First-principles data

RuAl (Pm-3m), Cu_Ru-O_i pair, CsCl prototype, 108-site supercell, pair distance 3.72 Å, 1 common host neighbour, O coordinated by 2 Al and 4 Ru by r²SCAN => d_min(O-Al) 1.81 Å